According to r2SCAN meta-GGA, Zr$_4$CoCu$_3$ in Pmm2 has a D(E) averaged from about 0.4 eV below to about 0.4 eV above E$_F$ of 0.932 states/eV per atom.
According to r2SCAN meta-GGA, neutral V$_{Ni}$ (site 3 of 3) in FePt$_2$Ni$_5$ in Cmmm (calculated in a cell of 32 atoms) has a D(E) averaged from about 0.4 eV below to about 0.4 eV above E$_F$ of 0.851 states/eV per atom, a near-E$_F$ spin polarization of -61.62 %, a total magnetization of the cell of 30.24 Bohr magnetons and a largest local spin magnetic moment μ$_{spin}$ of 3.270 Bohr magnetons.
At the HSE06 hybrid DFT level, Ga$_{Ni}$ in Ti$_2$Pt$_2$NiCuAl$_2$ in P$\bar{4}$m2 (1 of 4 replaced) shows a D(E) averaged from about 0.4 eV below to about 0.4 eV above E$_F$ of 0.345 states/eV per atom.
According to TPSS, Se substituting for N in TiZrCN in R3m (1 in 7) has a D(E) averaged from about 0.4 eV below to about 0.4 eV above E$_F$ of 0.319 states/eV per atom.
According to r2SCAN meta-GGA, Li$_{Au}$ in Ti$_4$AuC$_2$As in P$\bar{6}$m2 (1 of 4 replaced) has a D(E) averaged from about 0.4 eV below to about 0.4 eV above E$_F$ of 0.628 states/eV per atom.
At the r2SCAN+SOC level, neutral V$_{Ba}$ (9-fold site) in Ba$_5$Al$_5$P in P$\bar{6}$m2 (calculated in a cell of 44 atoms) shows a D(E) averaged from about 0.4 eV below to about 0.4 eV above E$_F$ of 0.301 states/eV per atom.
At the optB88-vdW level, a neutral Pt vacancy in Sc2Pt2In in P4/mbm (30-atom cell) shows a D(E) averaged from about 0.4 eV below to about 0.4 eV above E$_F$ of 0.675 states/eV per atom.
At the HSE06 hybrid DFT level, Hf$_{Sc}$ (11-fold site) in Sc$_6$RuTe$_2$ in P31m (1 of 18 replaced) (remark: doubtful: the cells may differ in a second way, such as a distortion that only some of them made, so their differences needn't come from the stated change) shows a D(E) averaged from about 0.4 eV below to about 0.4 eV above E$_F$ of 0.622 states/eV per atom.
According to r2SCAN meta-GGA, Lu$_{Gd}$ in GdCd$_2$ in P6/mmm (8.33% Lu doping) has a D(E) averaged from about 0.4 eV below to about 0.4 eV above E$_F$ of 0.602 states/eV per atom, a near-E$_F$ spin polarization of 17.51 %, a total magnetization of the cell of 85.25 Bohr magnetons and a largest local spin magnetic moment μ$_{spin}$ of 7.484 Bohr magnetons.
At the HSE06 hybrid DFT level, Ni$_{Al}$ (site 2 of 7) in MoAl$_4$ in Cm (1 of 24 replaced) shows a D(E) averaged from about 0.4 eV below to about 0.4 eV above E$_F$ of 0.336 states/eV per atom.
According to MVS, neutral O$_{i}$ in Zr$_8$C$_4$O in P$\bar{4}$m2 (calculated in a cell of 26 atoms) has a D(E) averaged from about 0.4 eV below to about 0.4 eV above E$_F$ of 0.459 states/eV per atom.
According to DFT (PBEsol), Ir3Rh in C2/m has a D(E) averaged from about 0.4 eV below to about 0.4 eV above E$_F$ of 1.021 states/eV per atom.
At the r2SCAN meta-GGA level, LaAg$_2$CdIn in P4/mmm shows a D(E) averaged from about 0.4 eV below to about 0.4 eV above E$_F$ of 0.654 states/eV per atom.
According to DFT (PBEsol), RbMn$_5$S$_8$ in C2/m has a D(E) averaged from about 0.4 eV below to about 0.4 eV above E$_F$ of 0.604 states/eV per atom, a near-E$_F$ spin polarization of -44.35 % and a largest local spin magnetic moment μ$_{spin}$ of 2.519 Bohr magnetons.
At the HSE06 hybrid DFT level, a neutral Au vacancy in Ca3Pd2Au in Cmmm (24-atom cell) shows a D(E) averaged from about 0.4 eV below to about 0.4 eV above E$_F$ of 0.306 states/eV per atom.
According to OFR2, Ag$_{Mo}$ in molybdenum diphosphide (MoP$_2$) in Cmc2$_1$ (1 of 12 replaced) has a D(E) averaged from about 0.4 eV below to about 0.4 eV above E$_F$ of 0.237 states/eV per atom.
According to HSE06 hybrid DFT, a vanadium-on-Ti substitution (14-fold site) in Ti$_3$NbMn$_4$ in Pmmm (1 of 12 replaced) has a D(E) averaged from about 0.4 eV below to about 0.4 eV above E$_F$ of 0.784 states/eV per atom.
According to rSCAN, Ni$_2$Si$_3$ in P6$_3$/mmc has a D(E) averaged from about 0.4 eV below to about 0.4 eV above E$_F$ of 0.272 states/eV per atom.
At the DFT (PBEsol) level, Si$_{Ga}$ in NiGaSn in F$\bar{4}$3m (1 of 8 replaced) shows a D(E) averaged from about 0.4 eV below to about 0.4 eV above E$_F$ of 0.354 states/eV per atom.
At the r2SCAN+SOC level, Hf substituting for Sr (14-fold site) in Sr3Pd in Cmcm (1 in 18) shows a D(E) averaged from about 0.4 eV below to about 0.4 eV above E$_F$ of 0.827 states/eV per atom.
At the mTASK level, Bi$_{Se}$ (next to 1 Au and 3 Ni) in AuNi$_5$Se$_8$ in I$\bar{4}$m2 (1 of 16 replaced) shows a D(E) averaged from about 0.4 eV below to about 0.4 eV above E$_F$ of 0.537 states/eV per atom.
According to DFT (PBEsol), rock-salt niobium(IV) carbide in Fm$\bar{3}$m has a D(E) averaged from about 0.4 eV below to about 0.4 eV above E$_F$ of 0.376 states/eV per atom.
According to DFT (PBEsol), Rh$_{15}$Ir$_2$Pt$_{19}$ in P$\bar{1}$ (distant pair) has a D(E) averaged from about 0.4 eV below to about 0.4 eV above E$_F$ of 1.510 states/eV per atom and a pair interaction energy (negative = attractive) of -0.002 eV.
At the HSE06 hybrid DFT level, Hf$_{Sc}$ in ScPdIn$_5$ in P4/mmm (1 of 4 replaced) shows a D(E) averaged from about 0.4 eV below to about 0.4 eV above E$_F$ of 0.336 states/eV per atom.
At the HSE06 hybrid DFT level, P$_{Si}$ (next to 3 C) in Ge$_2$SiC in Pm (1 of 6 replaced) (remark: doubtful: the average over energy may be far from the value at the Fermi level itself, and can even change the other way) shows a D(E) averaged from about 0.4 eV below to about 0.4 eV above E$_F$ of 0.071 states/eV per atom.
According to AM05, Zr3TiGe2 in Fmm2 has a D(E) averaged from about 0.4 eV below to about 0.4 eV above E$_F$ of 0.652 states/eV per atom.
At the DFT (PBEsol) level, neutral Al$_{Mo}$ (next to 9 Al and 3 Co) in Mo$_2$CoAl$_9$ in P1 (calculated in a cell of 36 atoms) shows a D(E) averaged from about 0.4 eV below to about 0.4 eV above E$_F$ of 0.431 states/eV per atom, a near-E$_F$ spin polarization of -4.03 %, a total magnetization of the cell of 0.903 Bohr magnetons and a largest local spin magnetic moment μ$_{spin}$ of 0.217 Bohr magnetons.
According to rev-vdW-DF2, Pb substituting for Sb (site 3 of 3) in La4Ni3Sb8 in Fmm2 (1 in 16) has a D(E) averaged from about 0.4 eV below to about 0.4 eV above E$_F$ of 0.583 states/eV per atom.
According to MS0, Te$_{S}$ (site 2 of 2) in Y$_4$AgSeS$_2$ in P2/m (1 of 8 replaced) has a D(E) averaged from about 0.4 eV below to about 0.4 eV above E$_F$ of 0.502 states/eV per atom.
At the HSE06 hybrid DFT level, 2H-niobium(IV) sulfide in P6$_3$/mmc shows a D(E) averaged from about 0.4 eV below to about 0.4 eV above E$_F$ of 0.609 states/eV per atom.
At the rMS-RPBEl level, Ag substituting for Fe in D019 Fe3Ga in P63/mmc (16.7% Ag) shows a D(E) averaged from about 0.4 eV below to about 0.4 eV above E$_F$ of 0.537 states/eV per atom, a near-E$_F$ spin polarization of -27.62 %, a total magnetization of the cell of 11.93 Bohr magnetons and a largest local spin magnetic moment μ$_{spin}$ of 2.480 Bohr magnetons.
According to r2SCAN meta-GGA, neutral V$_{Ti}$ (next to 6 N) in Ti$_4$NbCN$_4$ in R$\bar{3}$m (calculated in a cell of 40 atoms) has a D(E) averaged from about 0.4 eV below to about 0.4 eV above E$_F$ of 0.326 states/eV per atom.